Simulation summary

Within DD-RSH-CAM, the point defect H_O in rhombohedral barium titanium oxide [No. 160] (remark: this charge state isn't settled) is found to have a distance from the H atom to its nearest neighbour, Ti (charge +1) of 2.12 Å, a displacement of the H atom from the lattice site (charge +1) of 0.02 Å, a distance from the H atom to its nearest neighbour, Ti (charge 0) of 2.06 Å and a displacement of the H atom from the lattice site (charge 0) of 0.06 Å. Within HSE06, the point defect H_O in tetragonal lead titanium oxide [No. 99] (site 1b, first coordination shell 1 × Ti, average site–Ti distance 1.76 Å) is found to have a distance from the H atom to its nearest neighbour, Ti (charge +1) of 1.81 Å, a displacement of the H atom from the lattice site (charge +1) of 0.22 Å, a distance from the H atom to its nearest neighbour, Ti (charge 0) of 1.90 Å and a displacement of the H atom from the lattice site (charge 0) of 0.03 Å. Within HSE06, the point defect H_O in rutile titania [No. 136] is found to have a distance from the H atom to its nearest neighbour, Ti (charge +1) of 2.07 Å, a displacement of the H atom from the lattice site (charge +1) of 0.01 Å, a distance from the H atom to its nearest neighbour, Ti (charge 0) of 1.97 Å and a displacement of the H atom from the lattice site (charge 0) of 0.06 Å.